First-principles data

compound	symmetry	system	functional	result
NiSi2	Fm-3m	interstitial Be	r²SCAN	Bader charge of Be 1.59 e; magnetic moment of Be 0 μB; relaxation volume 10.1 Å³; shortest Be-Si distance 2.11 Å; shortest Be-Ni distance 2.35 Å
trigonal Ta2N	P-31m	Be at the Ta position	r²SCAN	Bader charge of Be 1.02 e; magnetic moment of Be 0 μB; relaxation volume -3.1 Å³; shortest Be-N distance 1.77 Å